Computed values

| compound | symmetry | method | shear modulus G [GPa] | Young's modulus E [GPa] | Poisson's ratio σ | density [g/cc] | modulus of hydrostatic compression [GPa] | A^U | observed |
|---|---|---|---|---|---|---|---|---|---|
| ScV6Sn6 | P6/mmm | r²SCAN | 86.1 | 211 | 0.23 | 7.50 | 128 | 0.06 | - |
| TiTa5W6 | Immm | r²SCAN | 70.5 | 193 | 0.37 | 17.1 | 247 | 0.04 | - |
| HoV6Sn6 | P6/mmm | r²SCAN | 88.2 | 216 | 0.22 | 8.23 | 129 | 0.05 | - |
| V2CoPt6 | Fmmm | r²SCAN | 98.2 | 259 | 0.32 | 17.1 | 234 | 0.55 | - |
| LiOsF6 | R-3 | r²SCAN | 19.2 | 42.7 | 0.11 | 5.16 | 16.4 | 1.3 | - |
| MnPd3Pt3 | R-3 | r²SCAN | 66.6 | 180 | 0.35 | 15.2 | 204 | 0.69 | - |
| C6H8Cu2Mo3N6O10 | P-1 | r2SCAN+rVV10 | 11.3 | 30.0 | 0.33 | 3.17 | 26.1 | 3.0 | - |
| WMoRhPt | Pmmm | r²SCAN | 166 | 422 | 0.27 | 16.1 | 307 | 1.1 | - |
| MnIr5 | Cmmm | r²SCAN | 194 | 481 | 0.24 | 20 | 307 | 0.24 | - |
| La3Pd4As4 | Immm | r²SCAN | 44.8 | 117 | 0.31 | 8.11 | 100 | 0.17 | - |
| Mg2Ga2Te5 | P-3m1 | r2SCAN+rVV10 | 18.2 | 46.1 | 0.26 | 5.14 | 31.3 | 0.51 | - |
| Ba2InSn2 | C2/m | r²SCAN | 19.3 | 48.1 | 0.25 | 5.78 | 31.2 | 0.35 | - |
| CrNi12Si3 | P4/mmm | r²SCAN | 109 | 283 | 0.29 | 8.29 | 229 | 0.66 | - |
| CaIrBN | P4/nmm | r²SCAN | 74.8 | 195 | 0.31 | 8.10 | 167 | 0.50 | - |
| Co2Rh | C2/m | r²SCAN | 86.0 | 227 | 0.32 | 10.1 | 207 | 1.4 | - |
| Mn3Zn5 | Cmmm | r²SCAN | 42.7 | 111 | 0.30 | 7.25 | 91.3 | 4.6 | - |
| La3Tl5 | Cmcm | r²SCAN | 21.9 | 57.7 | 0.32 | 9.90 | 53.4 | 0.13 | - |
| Ba3Sr3Bi2N2 | P63/mmc | r2SCAN+rVV10 | 31.6 | 74.8 | 0.18 | 6.06 | 39.3 | 0.02 | - |
| Sc2MgZn16 | R3m | r²SCAN | 56.0 | 140 | 0.25 | 6.68 | 93.6 | 0.06 | - |
| HfMnFe4 | F-43m | r²SCAN | 78.2 | 197 | 0.26 | 9.45 | 136 | 0.07 | - |
| hexagonal diamond Si | P63/mmc | r²SCAN | 67.7 | 165 | 0.22 | 2.31 | 96.8 | 0.23 | Si (Fd-3m): shear modulus = 68.9 GPa, Poisson's ratio = 0.279; Si (diamond cubic, Fd-3m): Young's modulus = 179 GPa (298 K); Si (diamond, Fd-3m): density = 2328 kg/m³ (298 K), bulk modulus = 99 GPa |
| C5H7N5O6 | P-1 | r2SCAN+rVV10 | 10.9 | 28.9 | 0.32 | 1.94 | 21.7 | 9.1 | - |
| Ba2Au3GaAl4 | P-4m2 | r²SCAN | 28.0 | 74.2 | 0.32 | 7.65 | 69.8 | 0.49 | - |
| Sc3NiGa3Ge2 | P-62m | r²SCAN | 55.8 | 141 | 0.27 | 6.03 | 100 | 0.79 | - |
| V2Pd3Pt4 | C2/m | r²SCAN | 96.0 | 251 | 0.31 | 15.1 | 219 | 0.74 | - |
| Sr2PdAuIn4 | Amm2 | r²SCAN | 25.8 | 66.4 | 0.29 | 7.71 | 48.8 | 0.80 | - |
| CaPbO3 | Pnma | r²SCAN | 57.7 | 151 | 0.31 | 7.17 | 129 | 0.18 | - |
| BaPdCuSi | R3m | r²SCAN | 25.6 | 68.1 | 0.33 | 6.28 | 66.0 | 2.1 | - |
| Y4AuGa12 | Im-3m | r²SCAN | 50.8 | 127 | 0.25 | 7.19 | 83.8 | 0.06 | - |
| La3AgGeS7 | P63 | r²SCAN | 33.3 | 85.3 | 0.28 | 4.86 | 64.9 | 0.04 | density = 4.966 g/cm³ (hexagonal, calculated from X-ray cell) |
| Cu5ZnO8 | F-43m | r²SCAN | 67.6 | 181 | 0.34 | 6.06 | 187 | 0.17 | - |
| LiB6C | Amm2 | r²SCAN | 194 | 441 | 0.14 | 2.34 | 198 | 0.68 | - |